{"compound": "As₂O₃", "space_group": "Fdd2, no. 43", "system": "2D slab, 2 layers", "measured": "bulk As2O3 (phase not stated): band gap 4.0 eV", "method": "HSE06@PBE", "calculated bandgap energy [eV]": 5.01}